PET-OMAD-S (machine-learned potential) gives monoclinic Sr₂Li₂HfSe₅ in C2/m (biaxially strained by -1% in the (001) plane) an average volume per atom of 23.4 Å3/atom.
LDA predicts that Zr2FeRh in P4/mmm has a total magnetic moment per atom of 0.17 Bohr magnetons per atom.
GAM predicts that hexagonal ZrTi₂N₃ in P-6m2 has a heat of formation of -0.94 eV atom⁻¹.
CAM-B3LYP predicts that zinc-blende BeSe (biaxially strained by +1.2% in the (111) plane) has an average volume per atom of 17.4 Å3/atom.
PET-OMat-S (machine-learned potential) predicts that tetragonal HgIn₂Se₄ in P-42m has a min. optical phonon freq. at Γ (imag. as negative) of 36.95 cm^-1.
MACE-MPA-0 (machine-learned potential) predicts that ZrMoW2N2 in Amm2 has an average volume per atom of 13.3 Å3/atom.
r2SCAN predicts that tetragonal RbYF₄ in P4/mmm has an average volume per atom of 16.2 Å3/atom.
HSE06 gives tetragonal Tl₂HgSiSe₄ in I-42m (external pressure of 2 GPa) a calculated electronic band gap of 1.26 eV.
PET-MAD-S 1.6 (machine-learned potential) predicts that monoclinic CsRbAuF₆ in Cm (biaxially strained by +1% in the (010) plane) (remark: without LO-TO splitting) has a highest optical phonon frequency at Γ of 576 cm^-1.
PBE0 gives hexagonal ZnSe (external pressure of 1 GPa) a calculated electronic band gap of 3.06 eV. As measured, ZnSe (wurtzite, P63mc) at ambient pressure has a band gap of 2.8 eV.
r2SCAN predicts that Ta4AlW5 in P4/mmm has a min. optical phonon freq. at Γ (imag. as negative) of 45.14 cm^-1.
ωB97X gives tetragonal NaMgBN₂ in I-4m2 (-2.25% strain along [001], no Poisson relaxation) a calculated minimum direct energy gap of 8.616 eV.